Computed values

rev-vdW-DF2 run on Ta(NH₃)F₅* decomposition to TaF₅* and NH₃* over the N-terminated (10-11) facet of epsilon-TaN finished: Ta-N distance in the transition state (breaking bond) = 3.57 Å, magnitude of the transition state's imaginary frequency (rigid slab) = 112 cm-1, net Bader charge on the adsorbate in the transition state = -0.94 e, zero-point correction to the forward barrier = -0.10 eV
r2SCAN ΔSCF run on monoclinic ZrO2(010) between TiN(001) electrodes with 5.5 more O per nm², Ti atom (bonded to 5 N at 2.07 to 2.16 Å; 2.2 Å from the defect's centre; 4.3 Å into the electrode from the electrode's other outer plane) at an N vacancy (4.3 Å into the electrode from the electrode's outer plane) in a stack (remark: atoms' shifts narrowly missed their lab check; one small model of the interface) finished: core-level Ti 2p3/2 binding energy (from the Fermi level, calibrated to one measured line) = 454.80 eV, core-level Ti 2p binding-energy shift (relative to the mean line inside the electrode without the defect) = -0.24 eV
RPBE//r2SCAN+rVV10 run on fluorinated α-Al₂O₃(0001) with 15.3 F/nm², ligand transfer F* + SiBr4 → Br* + SiFBr3, which hands Br to a top Al atom (originally bonded to 3 O and 3 F), 1.37 nm² surface cell (remark: not checked against measurements) finished: adsorption energy before reaction (negative if bound) = 0.19 eV, reaction energy (from the separated reactants to the separated products, in the surface's lowest form found) = 1.16 eV
RPBE on r2SCAN geometries run on tungsten (space group Pm-3n), vacancy-assisted Au migration, W-site substitutional–vacancy pair, vacancy also on the W site (remark: not checked against measurements) finished: migration barrier (in all three dimensions) = 3.26 eV, top of the highest hop in which the guest moves (above the lowest guest-vacancy pair) = 2.08 eV, solute-vacancy binding energy (positive if they attract) = 0.52 eV
HSE06//r2SCAN+rVV10 run on (2×1)-reconstructed Si(100) carrying one H on every dimer atom and 5.1 adsorbed HF/nm², removal of one surface atom as SiF4(g), 1.18 nm² surface cell (remark: not checked against measurements; a rebuilt layer, which a real surface needn't reach; an upper bound) finished: removal energy (at the easiest site found, with any ligands taken from the surface) = 2.31 eV
r2SCAN run on amorphous Ga-Zn oxide (Ga:Zn = 2:1), O atom (bonded to 2 Ga and 1 Zn at 1.82 to 2.03 Å), defect-free, quenched sample 7 (remark: such values missed their lab check; a learned potential made the glass) finished: quadrupole coupling C_Q of ¹⁷O = 5.39 MHz, field-gradient asymmetry η = 0.26
RPBE//rev-vdW-DF2 run on reaction Cu(Me-amd)* → Cu* + Me-amd* on Al-terminated θ-CuAl2(001) precovered with 6.8 CH3 per nm², 1.46 nm² cell, Me-amd: N,N'-dimethylacetamidinate (remark: the surface itself rearranges; the layer rearranges into a higher form than its reference, and a lower one may exist; the saddle has no imaginary mode on a rigid slab) finished: activation barrier from the adsorbed reactant = 0.57 eV
r2SCAN run on amorphous In-Zn oxide (In:Zn = 5:1), Zn atom (bonded to 3 O; to 4 O without the defect; 3.85 Å from the defect) at an O vacancy (charge +2; the missing O was bonded to 2 In and 2 Zn; nearest metals Zn at 2.3 Å, In at 2.4 Å, In at 2.4 Å, Zn at 2.7 Å and In at 3.8 Å) (remark: such values missed their lab check; a learned potential made the glass) finished: quadrupole coupling C_Q of ⁶⁷Zn = 56.1 MHz, field-gradient asymmetry η = 0.07
optB86b-vdW on r2SCAN geometries run on AuAl2 (space group Fm-3m), Ti on Au's site, rich limits set by the pure elements or spontaneous vacancies, ignoring other compounds (remark: not checked against measurements) finished: solution energy (Au-rich, Ti from bulk Ti) = 3.39 eV, solution energy (Al-rich, Ti from bulk Ti) = 2.06 eV
harmonic transition-state theory on RPBE//rev-vdW-DF2 run on the reaction N2O* → N2* + O* on Ir(111) precovered with 2.5 Me-amd per nm², 1.61 nm² cell, Me-amd: N,N'-dimethylacetamidinate finished: log10 of the forward rate constant in s⁻¹ (200 °C) = 12.7, log10 of the forward rate constant in s⁻¹ (300 °C) = 12.8, log10 of the forward rate constant in s⁻¹ (400 °C) = 12.8, log10 of the backward rate constant in s⁻¹ (300 °C, per site at unit coverages) = -4.5, log10 of the reaction probability per collision from the gas (300 °C, if the layer doesn't block it) = -3.5
r2SCAN+rVV10 run on bond-switch-generated a-SiO₂ of normal density, one HCl molecule, at one cell's bottleneck, in a ring of 9 Si and 9 O atoms, centred 1.92 Å from the nearest atom of the undisturbed glass, closest contact H to O 2.20 Å, at the transition state (remark: the glass is a bond-switching model) finished: harmonic wavenumber of the guest with the glass held still (highest mode) = 2950 cm-1, harmonic wavenumber of the guest with the glass held still (2nd highest mode) = 440 cm-1, harmonic wavenumber of the guest with the glass held still (3rd highest mode) = 290 cm-1, harmonic wavenumber of the guest with the glass held still (4th highest mode) = 230 cm-1, harmonic wavenumber of the guest with the glass held still (5th highest mode) = 130 cm-1
r2SCAN+rVV10//rev-vdW-DF2 run on Ru(acac)2(CO)₂* → Ru(CH₃C(O)CHC(CH₂)O)(acac)(CO)₂* + H* on Ru(0001) with 3.8 NH nm⁻² preadsorbed, 1.59 nm² cell, acac: acetylacetonate (remark: the same calculation in rev-vdW-DF2 missed its lab check on clean surfaces' barriers) finished: activation barrier from the adsorbed reactant = 0.05 eV, energy of the transition state less that on the clean surface, both relative to the gas = 0.80 eV
r2SCAN run on monoclinic hafnia (space group P2₁/c), pair made of an O interstitial and an interstitial H atom (Oᵢ–Hᵢ), total spin moment of 1 μB in the -2 charge state and 0 μB in the -3 charge state, with a metastable structure in the -2 charge state (remark: one charge is never the lowest (negative U); the pair isn't bound at some charges; the host also self-traps holes; such barriers missed their lab check, and real ones can be far lower) finished: classical capture barrier from the configuration-coordinate curves (hole capture at charge -3) = 0.26 eV, Marcus capture barrier (hole capture at charge -3) = 0.04 eV
PBEsol ΔSCF on HSE06 geometries run on SiO₂ on strained Si₀.₅Ge₀.₅(001) lattice-matched in plane to Si, O atom (bonded to 1 Si at 1.53 Å; 0.0 Å from the defect's centre; 5.5 Å into the amorphous SiO2 from the interface) at an O dangling bond (backed by one Si) (charge -1; 5.5 Å into the amorphous SiO2 from the interface) in a stack (remark: atoms' shifts narrowly missed their lab check; one small model of the interface; the alloy is an ordered stand-in) finished: core-level O 1s binding-energy shift (relative to the mean line inside the amorphous SiO2 without the defect) = -5.19 eV, initial-state part of the O 1s shift (relative to the mean line inside the amorphous SiO2 without the defect) = -4.64 eV, final-state (screening) part of the O 1s shift (relative to the mean line inside the amorphous SiO2 without the defect) = -0.55 eV
optB86b-vdW run on heterobilayer with ZrS₂ on top of polar CuInP₂Se₆, √3×√3 overlayer rotated by 30° on a 1×1 polar layer strained to match it, the polar layer's out-of-plane polarization pointing away from ZrS₂, which sits on the face lacking Cu (remark: not checked against measurements) finished: valence band offset (ZrS2's edge minus the polar layer's) = -0.743 eV, valence band edge of ZrS2 relative to the vacuum below the polar layer = -6.118 eV, conduction band offset (ZrS2's edge minus the polar layer's) = -0.625 eV, conduction band edge of ZrS2 relative to the vacuum below the polar layer = -5.001 eV
ωB97M-V//ωB97X-D3(BJ) run on gas-phase dissociation InMe(NMe2)⁺ → InMe + NMe2⁺ (rearranged) (remark: not checked against measurements) finished: dissociation energy at 0 K = 0.68 eV
r2SCAN with half a core hole run on amorphous multicomponent oxide with In, Ga and Zn cations in a mole ratio of 5:1:3, random O atom, non-defective (remark: such values missed their lab check; a learned potential made the glass) finished: onset of the O K-edge absorption (where the cross-section reaches 0.25 Mb, with 1 eV broadening, calibrated to ZnO's measured peak, mean over 48 sites) = 531.65 eV, onset of the O K-edge absorption (where the cross-section reaches 0.25 Mb, with 1 eV broadening, calibrated to ZnO's measured peak, lowest of 48 sites) = 530.79 eV, onset of the O K-edge absorption (where the cross-section reaches 0.25 Mb, with 1 eV broadening, calibrated to ZnO's measured peak, highest of 48 sites) = 533.13 eV, scatter (1σ) of the onset of the O K-edge absorption (over 48 sites) = 0.50 eV, onset of the O K-edge absorption (where the cross-section reaches 0.25 Mb, with 1 eV broadening, calibrated to ZnO's measured peak, mean over the 6 sites where it's bonded to 2 In and 1 Ga) = 531.88 eV
HSE06 run on InGaZnO4 (space group P2/m), Re on Ga's site, Ga and Zn ordered in rows, charge +1, spin 3/2, about C1 symmetry, nucleus: Ga with 5 O at 1.85 to 2.21 Å, 3.5 Å from the atom with the most spin (remark: the isotropic part lacks core polarization) finished: isotropic ⁶⁹Ga hyperfine coupling a = 72.2 MHz, axial ⁶⁹Ga hyperfine coupling b (A∥ = a + 2b) = 2.54 MHz
PW6B95-D3(BJ)//ωB97X-D3(BJ) (ωB97X-V for some structures) run on ligand redistribution MoI₄(g) + SiH₂Cl₂(g) → MoHI₃(g) + SiHCl₂I(g) (remark: not checked against measurements) finished: activation enthalpy at 298 K (from separated reactants, triplet path) = 68.5 kJ/mol
ωB97M-V/C-PCM//B3LYP-D4 run on the aqueous cleavage of the Mo-O bond of MoO2(OH)-OMoO2OH (a cluster model of MoO3) by HF, 4 further explicit waters, etchant at 1 mol/L, a path on which the metal first binds the new group (remark: this method missed its lab check; includes the metal's uptake of water; the metal may hold too few waters; forms with a further bridge, which can be much lower, were left out) finished: Gibbs energy of the reactant complex relative to the separated reactants (25 °C) = -16.4 kJ/mol, Gibbs energy of the first transition state relative to the separated reactants (Mo-F forms and H transfer, 25 °C) = -1.2 kJ/mol, Gibbs energy of the intermediate relative to the separated reactants (with the bond whole and a new group other than water on the metal, 25 °C) = -44.7 kJ/mol, Gibbs energy of the second transition state relative to the separated reactants (Mo-O breaks and H transfer, 25 °C) = 9.1 kJ/mol, Gibbs energy of the product complex relative to the separated reactants (25 °C) = -31.0 kJ/mol
r2SCAN run on amorphous multicomponent oxide with In, Ga and Zn cations in a mole ratio of 3:1:1, Ga atom (bonded to 4 O; 2.77 Å from the defect) at interstitial H (charge -1; as H on metal; nearest metals In at 1.9 Å, In at 2.2 Å, Ga at 2.8 Å, Zn at 2.9 Å and In at 2.9 Å) (remark: such values missed their lab check; a learned potential made the glass; usually not the lowest form at this charge; the sign means little, as η is near 1) finished: quadrupole coupling C_Q of ⁷¹Ga = -16.9 MHz, field-gradient asymmetry η = 0.98
PBEsol ΔSCF on r2SCAN+rVV10 geometries run on bare Rh(111), Cl atom (bonded to Mo, and to 2 Rh of the surface; one of 2 alike) of intact adsorbed MoCl5, coverage 1.01 per nm² (remark: its lab check passed, but had no case like this; includes a rearrangement of the slab) finished: core-level Cl 2p3/2 binding energy (from the Fermi level, calibrated to one measured line) = 198.73 eV
r2SCAN run on Mg-substituted InAlP₂ (P-4m2, 3.12% of In atoms replaced, dopant density 3.4×10²⁰ cm⁻³), ordered-alloy model without spin-orbit coupling, periodic arrangement of neutral dopant atoms, undoped bulk r2SCAN cell dimensions (remark: not checked against measurements) finished: Fermi level below the valence band edge (undoped host with as many holes in jellium) = 0.151 eV
PBEsol ΔSCF on r2SCAN+rVV10 geometries run on bixbyite (Ia-3) In₂O₃ with a hydroxylated (111) face carrying bridging OH at an areal density of 3.4 nm⁻², S atom (in SH; bonded to H, and to 2 In of the surface) of the adsorbed product of the step OH* + H2S → SH* + H2O, coverage 0.56 × 10¹⁴ cm⁻² (remark: not checked against measurements; the product may have lower forms) finished: core-level S 2p3/2 binding-energy shift (relative to S bonded to 2 H in gaseous H2S) = -3.68 eV